According to MACE-MPA-0 (machine-learned potential), Mn3Ti3O (P-31m, No. 162) (SL with (m, n) = (2, 2)) has a bulk modulus B of 94 GPa. At the HSE12s level, Zr6PtPd (Pm-3) shows an average DOS within approximately ±0.4 eV of the Fermi level of 0.843 states/eV per atom. At the DFT-r2SCAN level, InScAg2S4 (I-4, No. 82) (SL with (m, n) = (1, 1)) shows a cell volume per atom of 24 Å^3/atom. At the PET-OMat-S (machine-learned potential) level, Pb3Sn3SeSTe4 (P1, No. 1) (SL with (m, n) = (2, 2)) shows a bulk modulus B of 31 GPa. At the WC level, Ni2W (Cmcm, No. 63) (remark: doubtful: it includes the strain energy of another functional's geometry) shows an E_f of -0.1 eV per atom. At the LC-ωPBE level, MgGeAs2 (I-42d) shows a theoretical band gap of 5.8 eV. According to SevenNet-l3i5 (machine-learned potential), SnBa6GeO2 (Pmma, No. 51) (SL with (m, n) = (2, 2)) has a bulk modulus B of 38 GPa. At the AM05 level, InHg2LiS4 (I-4, No. 82) shows a m_h* (harmonic average over directions) of 0.378 m0. According to HSE06+D3, a two-dimensional crystal of lutetium oxybromide has a theoretical lowest direct band-gap energy E_dir of 5.294 eV. According to SevenNet-l3i5 (machine-learned potential), CeSeBr (P4/nmm) has a cell volume per atom of 27 Å^3/atom. According to DFT-PBEsol, SnCo2Ca2Si (P21/m, No. 11) (SL with (m, n) = (2, 2)) has a theoretical band gap of 0.0 eV. According to AM05, Ga2S2Te (I41md, No. 109) has a cell volume per atom of 26 Å^3/atom.